compound	symmetry	system	method	D(E) averaged from about 0.4 eV below to about 0.4 eV above E_F [states/eV per atom]
orthorhombic RuIr3Si2	Pmc21, #26	nickel atom occupying a silicon lattice site (10-fold site), dopant: Ni, 25%	HSE06 hybrid DFT	0.477
tetragonal Co6HfZr2Si6	I4/mmm, #139	nickel atom occupying a cobalt lattice site (site 2 of 2), dopant: Ni, 4.17%	DFT (PBEsol)	0.576